Na<sub>2</sub>CuO<sub>2</sub> [No. 36] was studied in r²SCAN+U, where its volume equals 12.1 Å³ per atom.
Within HSE06, NaRuO<sub>3</sub> [No. 148] is found to have a formation energy of -1.25 eV per atom.
PdTaO₃(BO₃) [P-3, No. 147] was studied in r2SCAN, where its formation energy equals -1.99 eV per atom.
Within r2SCAN, PtIr<sub>2</sub>O<sub>6</sub> [No. 62] is found to have a theoretical band gap of 0.00 eV.
La2Ge2VN5 [Amm2] was studied in r2SCAN, where its formation energy equals -0.84 eV per atom.
Within r2SCAN, Ra<sub>6</sub>Bi<sub>2</sub>O<sub>11</sub> [No. 1] is found to have an energy to give off O2 of 3.54 eV per molecule and a mass that the first step gives off as O2 of 1.6 %.
Within r2SCAN, Gd2Si2O7 [Pnma] is found to have a formation energy of -3.44 eV per atom.
Ba<sub>2</sub>Fe<sub>2</sub>O<sub>5</sub> [No. 40] was studied in r2SCAN, where its theoretical band gap equals 1.65 eV.
Within r2SCAN, BaCuGaP<sub>2</sub> [No. 14] is found to have a density of 5.19 g/cm³, an energy above competing phases of 54 meV/atom and a cohesive energy of 3.81 eV/atom.
The (0001) surface of MnCr2VTe6 [R-3] was studied in r2SCAN, where its surface energy equals 0.50 J/m².
Within r2SCAN, MgNi<sub>3</sub>S<sub>4</sub> [No. 166] is found to have a formation energy of -0.74 eV per atom.
Within PBEsol+DMFT at 600 K with a fixed double counting, FeN [No. 136] (double counting: fixed, bands: pbesol, kelvin: 600) is found to have a magnetic ions' share of the states at the poorer edge of the gap by DMFT, taken as 0 if there is no gap or a wide band sets it of 0.00 %.
BaPbCr2O5 [Pca21] was studied in r²SCAN+U, where its volume equals 15.2 Å³ per atom.
Within r2SCAN, V<sub>4</sub>TcO<sub>8</sub> [No. 160] is found to have a formation energy of -2.30 eV per atom.
Within r2SCAN, Gd2TaO5 [Cm] is found to have a formation energy of -3.43 eV per atom.
Within r²SCAN+rVV10, Zn<sub>2</sub>OSe [No. 14] is found to have a net magnetic moment of 0.00 μB per atom.
Within r²SCAN+U, RbVO<sub>2</sub> [No. 46] is found to have a volume of 17.4 Å³ per atom.
MnCoNi<sub>3</sub>Be<sub>2</sub>Si [No. 115] was studied in r2SCAN, where its density equals 6.98 g/cm³, its energy above competing phases equals 47 meV/atom, its cohesive energy equals 4.71 eV/atom and its states at Fermi level equals 0.31 per eV per atom.
LaMnFeCrN4 [P1] was studied in r2SCAN, where its volume equals 12.2 Å³ per atom.
Within r²SCAN+rVV10, Th2IrH3O2 [Immm] is found to have a net magnetic moment of 0.00 μB per atom.
Within r²SCAN+rVV10, RhZrTe4 [P2/m] is found to have a volume of 28.1 Å³ per atom.
Within r2SCAN, Ti<sub>3</sub>W<sub>5</sub>Ru<sub>2</sub> [No. 123] is found to have a volume of 15.3 Å³ per atom.
Within r²SCAN+rVV10, Cu<sub>4</sub>AlP<sub>2</sub> [No. 38] is found to have a net magnetic moment of 0.00 μB per atom.
CoFeSc<sub>2</sub>GaO<sub>7</sub> [No. 186] (element: Fe) was studied in PBEsol+U+V (U and V by linear response), where its band gap by PBEsol+U+V equals 2.71 eV.
Within r2SCAN, Th<sub>2</sub>HfO<sub>6</sub> [No. 14] is found to have a formation energy of -4.03 eV per atom.
The (101) surface of Ba3Cd2Sc2As2O5 [I4/mmm] was studied in r2SCAN, where its surface energy equals 0.85 J/m².
Within r²SCAN+U, InCrO<sub>3</sub> [No. 161] is found to have a net magnetic moment of 0.60 μB per atom.
Within r²SCAN+rVV10, Ti<sub>2</sub>MoAs<sub>5</sub> [No. 187] is found to have a density of 6.10 g/cm³, an energy above competing phases of 193 meV/atom, a cohesive energy of 4.37 eV/atom and a states at Fermi level of 0.47 per eV per atom.
NaSc(CO₃)₂ [R-3, No. 148] was studied in r2SCAN, where its bulk modulus equals 61 GPa.
SrZnSn<sub>5</sub> [No. 139] was studied in r2SCAN, where its volume equals 28.8 Å³ per atom.
Within r²SCAN+rVV10, SrP2O6 [P21] is found to have a bulk modulus of 53 GPa.
SrNb [P-3m1] was studied in r2SCAN, where its volume equals 39.4 Å³ per atom.